{"compound": "Mo(110), with half a layer of O in threefold hollows (2×1)", "system": "surface Mo atom (bonded to O and 10 Mo, and to C of the adsorbate; 1.0 Å below the adsorbate-free surface's top heavy atom; one of 2 alike) beside reacted Mo(CO)6 (split into C5MoO5 (on Mo and O) and CO (on Mo)), coverage 0.89 per nm²", "method": "PBEsol ΔSCF on r2SCAN+rVV10 geometries", "remark": "its lab check passed, but had no case like this; other products may be lower", "Mo 3d5/2 core-level binding energy relative to E_F (calibrated against one experimental peak) [eV]": 228.01, "molybdenum 3d5/2 core-electron binding energy shift (ΔCEBE) from the same level in the substrate [eV]": 0.11}
{"compound": "bare β-Mo2N(001)", "system": "surface Mo atom (bonded to 3 N; 2.2 Å below the surface's top heavy atom; one of 16 alike)", "method": "r2SCAN ΔSCF on r2SCAN+rVV10 geometries", "remark": "its lab check passed, but had no case like this; its calibration, in a metal, may not carry over", "Mo 3d5/2 core-level binding energy relative to E_F (calibrated against one experimental peak) [eV]": 228.11}
{"compound": "OH-terminated α-cristobalite SiO2(101) bearing 4.9 single Si–OH groups per square nanometer", "system": "Mo atom (in C2H5Cl3Mo; bonded to C and 3 Cl, and to O of the surface) of the adsorbed product of the step O-MoCl4* + BEt3 → O-MoEtCl3* + BEt2Cl (earlier: MoCl5 binds at O-H and loses Cl as HCl), areal coverage of 0.61 per square nanometer", "method": "r2SCAN ΔSCF on r2SCAN+rVV10 geometries", "remark": "its lab check passed, but had no case like this; its calibration, in a metal, may not carry over; the product may have lower forms; about the mean of a spin-split line; functionals disagree widely; less sure for a transition metal in a compound", "Mo 3d5/2 XPS peak position on a binding-energy scale zeroed at the adsorbate-free surface's vacuum level and calibrated with one measured line [eV]": 237.69}
{"compound": "OH-terminated Si(111) (one OH per surface Si atom)", "system": "Mo atom (in ClMoO2; bonded to 2 O and Cl, and to O of the surface) of the adsorbed product of the step O-H* + MoO2Cl2 → O-MoO2Cl* + HCl, areal coverage of 0.87 per square nanometer", "method": "r2SCAN ΔSCF on r2SCAN+rVV10 geometries", "remark": "its lab check passed, but had no case like this; an idealized termination; its calibration, in a metal, may not carry over; the product may have lower forms; less sure, as electrons probably drifted into a level that the hole pulls down; functionals disagree widely; less sure for a transition metal in a compound", "Mo 3d5/2 XPS peak position on a binding-energy scale zeroed at the adsorbate-free surface's vacuum level and calibrated with one measured line [eV]": 236.01}